Simulation summary

Crystal & Space group & System & Theory & Remark & Result \\
\hline
MgZnO2 & R3m & (11-20) surface, 6.5 Å film & PBE+D3(BJ) & - & ionization energy 5.66 eV \\
InAlPAs & Pm & (010) surface, 10.2 Å film & PBE & doubtful: it includes the strain energy of another functional's geometry & surface energy 0.63 J/m2 \\
rocksalt YSb & Fm$\bar{3}$m, #225 & (110) face, 13.0 Å thick & PBEsol & - & density of states within about 0.2 eV of the Fermi level 0.261 states/eV per atom \\
Mg$_2$ZnO$_3$ & C2/m, #12 & - & PBEsol & - & lattice constant a 9.477 Å; lattice constant b 4.230 Å; lattice constant c 5.983 Å; density 4.733 g/cm³; mean distance to the nearest neighbour 2.098 Å; β of the conventional cell 108.6 ° \\
ordered MgSn$_{0.5}$Si$_{0.5}$N$_2$ & I$\bar{4}$, #82 & Ga incorporated on the Sn sublattice, on 1 of 4 sublattice sites & PBE & - & net spin moment of the cell 0.935 μB; largest spin moment on one atom 0.072 μB \\
TaWN$_2$ & P3m1, #156 & (11$\bar{2}$0) face, 4.5 Å thick & LDA & - & work function 3.80 eV \\
Bi2O3 & P-421c & (001) surface, 11.1 Å film & PBEsol & - & mean distance to the nearest neighbour 2.127 Å; distance between the film's outermost nuclei 10.67 Å; shortest distance between two atoms 2.087 Å \\
WP & - & (11-20) film, about 10 Å thick & optB88-vdW & - & density of states within about 0.2 eV of the Fermi level 0.738 states/eV per atom \\
ZrN & P6$_3$/mmc, #194 & (10$\bar{1}$0) face, 11.1 Å thick & rev-vdW-DF2 & doubtful: it includes the strain energy of another functional's geometry & surface energy 2.42 J/m2 \\
InGaSSe & - & sheet & PBE & doubtful & electron affinity 3.89 eV \\
Ti$_2$NbN$_3$ & I4/mmm, #139 & vanadium incorporated on the Nb sublattice, on 1 of 5 sublattice sites & SevenNet-l3i5 (machine-learned potential) & - & substitution energy -0.33 eV \\
AlYO3 & P3m1 & (11-20) surface, 9.9 Å film & PBEsol & - & surface energy -0.06 J/m2 \\